* Ba2ZnTeO6 in Fm-3m: DFT-r2SCAN volume per atom 14 Å3/atom
* SrHgSn in P63mc, -1% uniaxial strain along [0001]: rev-vdW-DF2 volume per atom 30 Å3/atom
* Al4PtRh2 in Cmmm, #65: DFT-HSE06 calculated electronic band gap 0.0 eV
* Cd2MgS3 in Immm, #71: DFT-r2SCAN a 3.802 Å, b-axis lattice constant 5.383 Å, unit cell dimension c 11.43 Å, density 4.901 g/cm³, average nearest-neighbor distance ⟨dNN⟩ 2.662 Å, d_min(Mg–first shell) 2.631 Å
* Ag2BaS4Si in I-42m, #121: MS1 directional harmonic mean hole mass ⟨1/mh*⟩⁻¹ 0.557 mₑ
* AuCaNiSi2 in I-4m2, #119: PET-OMat-S (machine-learned potential) Hill shear modulus 42.58 GPa, E_VRH 112.2 GPa, elastic stiffness constant C11 161.4 GPa, elastic stiffness constant C12 49.15 GPa, elastic stiffness constant C13 82.01 GPa, elastic stiffness constant C33 185.6 GPa
* In2Ti2O7 in C2/m, -1% biaxial strain in the (001) plane: DFT-HSE06 calculated minimum vertical band gap 4.945 eV, E_strain 1.949 meV atom⁻¹, ⟨σ∥⟩ (tension positive) -2.292 GPa
* KZnAuSe2 in Cmme: DFT-r2SCAN density 5.665 g/cm³, average nearest-neighbor distance ⟨dNN⟩ 2.674 Å, a 6.104 Å, b-axis lattice constant 13.38 Å, unit cell dimension c 6.595 Å, mean interatomic distance between zinc and its 4 nearest neighbouring atoms 2.493 Å
* Bi2NiPd8Pt in C2/m, #12: DFT-r2SCAN d_min(Ni–first shell) 2.778 Å, distance from nickel to the furthest atom in its first coordination sphere 2.846 Å
* Hg2MgSTe2 in Cm, #8: DFT-PBEsol volume per atom 31 Å3/atom
* Zr2Ir in I4/mmm: DFT-r2SCAN electron-phonon resistivity at 300 K 35 μΩ-cm
* CoFe2RuSi4Sr2 in C222, #21: DFT-r2SCAN formation enthalpy -0.4 eV per atom